V₃NbCo₂ (P4/mmm); GGA-PBEsol; volume per atom 13 Å³ per atom
WSi₃C₄ (Fmm2); MACE-MPA-0 (machine-learned potential); volume per atom 11 Å³ per atom
Li₂CdGe (Fm3̄m); r2SCAN meta-GGA; volume per atom 16 Å³ per atom
Nb2Ir3Co3 (Amm2); GGA-PBEsol; volume per atom 13 Å³ per atom
Hf4TiW (Amm2); PET-MAD-S 1.6 (machine-learned potential); volume per atom 20 Å³ per atom
CaLa₂RhS₄O₂ (P1̄); GGA-PBEsol; volume per atom 19 Å³ per atom
LiCdTi₂Al₂Ga₂ (Fmm2); GGA-PBEsol; volume per atom 16 Å³ per atom
Mn₄Co₈Pb₃Sb (Pm3̄m); GGA-PBEsol; volume per atom 13 Å³ per atom
In3AlN3P (P3m1); CHGNet 0.3.0 (machine-learned potential); volume per atom 17 Å³ per atom
Pt₅NiGe₄ (Amm2); MACE-MPA-0 (machine-learned potential); volume per atom 16 Å³ per atom
MgZn₃C₄N₈ (R3̄m); DFT-LDA; volume per atom 10 Å³ per atom
In2Al3GaN6 (Pm); r2SCAN meta-GGA; volume per atom 12 Å³ per atom
LaFe2AlO6 (Imm2); HSE06 hybrid DFT; volume per atom 11 Å³ per atom
Ni₈Ga₂Sb (C2/m); r2SCAN meta-GGA; volume per atom 12 Å³ per atom
FeRuP2 (C2); GGA-PBEsol; volume per atom 12 Å³ per atom
Pt₅HgAl₂ (Cmmm); r2SCAN meta-GGA; volume per atom 15 Å³ per atom